| Crystal | Space group | Functional | Remark | Formation energy from the elements [eV/atom] | measured |
|---|---|---|---|---|---|
| tetragonal Gd₂CrO₆ | I4̄2m, no. 121 | DFT (r2SCAN) | - | -2.92 | - |
| rhombohedral Hf₂NbMn₃ | R3̄m, no. 166 | optB86b-vdW | - | -0.19 | - |
| orthorhombic HfRuGe | Ima2, no. 46 | hybrid DFT (HSE06) | doubtful: it includes the strain energy of another functional's geometry | -0.92 | - |
| orthorhombic InGaNAs | Pmm2, no. 25 | hybrid DFT (HSE06) | doubtful: it includes the strain energy of another functional's geometry | -0.03 | - |
| orthorhombic MgLi₂SiS₄ | Ama2, no. 40 | PET-OMat-S (machine-learned potential) | - | -0.99 | - |
| tetragonal Y₂Ni₃AlGe₄ | P4̄m2, no. 115 | DFT-PBEsol | - | -0.74 | - |
| CsAsH | C2/m | SCAN | doubtful: it includes the strain energy of another functional's geometry | -0.40 | - |
| PdCo2NiGe4 | Pm | DFT (LDA) | - | -0.38 | - |
| trigonal HfZr₃Ti₃Ga | P3m1, no. 156 | OFR2 | doubtful: it includes the strain energy of another functional's geometry | -0.06 | - |
| orthorhombic Mg₂Pt₄AlGa₃ | Fmm2, no. 42 | PET-OMAD-S (machine-learned potential) | - | -0.70 | - |
| Os5Sn2Si | I4/mmm | hybrid DFT (HSE06) | doubtful: it includes the strain energy of another functional's geometry | 0.40 | - |
| rhombohedral CaZnCdWO₆ | R3, no. 146 | DFT (r2SCAN) | - | -2.23 | - |
| monoclinic Pt₂CuAl | P2/m, no. 10 | DFT-PBEsol | - | -0.50 | - |
| orthorhombic MoInO₄ | Cmmm, no. 65 | DFT-PBEsol | - | -1.82 | - |
| Pb2SeTe | Imma | MACE-MPA-0 (machine-learned potential) | - | -0.48 | - |
| CaZn2O3 | P3m1 | AM05 | doubtful: it includes the strain energy of another functional's geometry | -1.76 | - |
| GaB3N3As | P3m1 | MS2 | doubtful: it includes the strain energy of another functional's geometry | -0.12 | - |
| monoclinic HfVPd₁₀ | C2/m, no. 12 | PET-OMat-S (machine-learned potential) | - | -0.43 | - |
| monoclinic Li₂ZnSiS₂Te₂ | C2, no. 5 | PBEsol+D3(BJ) | doubtful: it includes the strain energy of another functional's geometry | -0.72 | - |
| Mg2TaO3 | P-3m1 | WC | doubtful: it includes the strain energy of another functional's geometry | -2.33 | - |
| orthorhombic TaRh | Pnma, no. 62 | hybrid DFT (HSE06) | - | -0.57 | - |
| monoclinic CaWO₄ | P2/c, no. 13 | DFT (r2SCAN) | - | -2.85 | CaWO4 (I41/a): formation enthalpy = -1645.2 kJ/mol (single crystal, 298 K) |
| cubic Li₉NSe₃ | Pm3̄m, no. 221 | DFT-PBEsol | - | -1.01 | - |
| monoclinic Sc₂Ge₂Se₇ | C2/m, no. 12 | vdW-DF | - | -0.72 | - |
| monoclinic BiSbSeTe₂ | C2, no. 5 | SevenNet-l3i5 (machine-learned potential) | doubtful: it relaxed to a cell whose proportions differ from the given one's by over 8% | -0.15 | - |
| MgSc2HfO6 | R-3 | DFT (LDA) | doubtful: it includes the strain energy of another functional's geometry | -3.63 | - |
| tetragonal WIn₂OF₅ | I4mm, no. 107 | DFT-PBEsol | - | -2.00 | - |
| monoclinic Zr₄HfWN₆ | C2/m, no. 12 | PET-OMat-S (machine-learned potential) | - | -1.27 | - |
| orthorhombic Sr₂Mg₂SiGe | Ima2, no. 46 | DFT-PBEsol | - | -0.50 | - |
| orthorhombic Cd₂HgS₂Te | Imm2, no. 44 | MACE-MPA-0 (machine-learned potential) | - | -0.43 | - |
| NiPt2AgAl4 | Pmmm | mBEEF | doubtful: it includes the strain energy of another functional's geometry | -0.78 | - |
| tetragonal AgLi₈ | I4/mmm, no. 139 | PET-OMat-S (machine-learned potential) | - | -0.07 | - |